DFT results

monoclinic O2Zr (P21/c), chlorine–niobium defect pair (Cl_O–Nb_Zr), charge 0, spin 1, on the O site with 3 Zr at a mean 2.09 Å, about C1 symmetry, nucleus: Zr with 6 O at 2.04 to 2.26 Å and 1 Cl at 2.62 Å, 3.6 Å from the atom with the most spin by HSE06 (remark: hardly checked against measurements for such a metal; the isotropic part lacks core polarization) → ⁹¹Zr dipolar hyperfine term T (A∥ = a_iso + 2T) -0.45 MHz
HfZrO4 (Pc), Al on Zr's site next to W on Hf's site, polar orthorhombic phase, Hf and Zr in alternate (001) planes, charge +2, spin 1/2, about C1 symmetry, nucleus: Zr with 7 O at 2.05 to 2.53 Å, 2.53 Å from the atom with the most spin by r2SCAN on HSE06 geometries (remark: the isotropic part lacks core polarization; in a test radical the isotropic part was over 25% off the all-electron value) → ⁹¹Zr dipolar hyperfine term T (A∥ = a_iso + 2T) -0.74 MHz
O4SiZr (I41/amd), hydrogen interstitial (H_i), charge 0, spin 1/2, about C1 symmetry, nucleus: Zr with 8 O at 2.16 to 2.34 Å and 1 H at 2.53 Å, with the most spin by r2SCAN on HSE06 geometries (remark: hardly checked against measurements for such a metal; this charge is never the stable one; the orbital term is left out, and may be large; the isotropic part lacks core polarization; in a test radical the isotropic part was over 25% off the all-electron value) → ⁹¹Zr dipolar hyperfine term T (A∥ = a_iso + 2T) 22.4 MHz